Calculated properties

[rev-vdW-DF2] HI adsorbed on Cl-precovered Rh(111) with 7.0 Cl atoms per nm², surface cell area 1.01 nm² (remark: an adsorbed state may be short-lived): shortest bond from adsorbate I to surface Rh = 2.67 Å, I-H bond length within the adsorbate = 1.68 Å